1. tetragonal AgAu₂ [I4₁/amd, #141]: r²SCAN cell parameter a 4.148 Å, lattice constant c 24.30 Å
2. NbW6Mo [P4/mmm], neutral W vacancy (site 3 of 3), 32-atom cell: PBEsol N(E) within ~0.4 eV of EF 0.514 states/eV per atom
3. cubic InNi₃ [Pm-3m, #221], Pt_Ni, 1 in every 24 substituted: r²SCAN ΔE_sub -0.65 eV
4. orthorhombic Fe₂GaMnNi₄ [Amm2, #38]: PET-OMat-S (machine-learned potential) bulk modulus B0 98 GPa
5. cubic Mo₅Nb₃ [Im-3m, #229], Ti_Nb, 1 in every 12 substituted: PBEsol ΔE_sub -0.13 eV
6. tetragonal CaIn₄Ti₂ [I4/mmm, #139]: HSE06 enthalpy of formation -0.28 eV per atom
7. rhombohedral NiTe [R3m, #160], (11-20) slab, slab thickness = 20.7 Å: r²SCAN γ_surf 0.50 J/m^2
8. L10 FeNi [P4/mmm, #123], (110) slab, slab thickness = 7.0 Å: PBEsol magnetization M 1.67 μ_B/atom
9. trigonal CdSe₂Te₂Zn₃ [P3m1, #156], (11-20) slab, slab thickness = 10.5 Å: HSE06 ionization potential 5.81 eV
10. orthorhombic As₂Ni₅Sn [Immm, #71], (001) slab, slab thickness = 11.1 Å: WC WF 4.87 eV
11. rhombohedral PdPt₃Se₈ [R-3, #148]: MACE-MPA-0 (machine-learned potential) bulk modulus B0 88 GPa
12. tetragonal Al₄CoGd₂Ge₂ [I4/mmm, #139], (101) slab, slab thickness = 8.0 Å: r²SCAN magnetization M 1.71 μ_B/atom